First-principles data

rock salt sodium iodide
functional: GGA-PBE
lattice constant a: 6.530 Å
observed: a = 6.46 Å (rock-salt (B1), 298 K)

KB6 (potassium hexaboride) (space group Pm-3m)
functional: r2SCAN+rVV10
lattice constant a: 4.205 Å
observed: a = 4.232 Å

delta-tantalum(III) nitride (space group Fm-3m)
functional: BLYP
lattice constant a: 4.470 Å
observed: a = 4.344 Å (NaCl type)

B1 rubidium fluoride
functional: optB86b-vdW
lattice constant a: 5.635 Å
observed: a = 5.64 Å (298 K)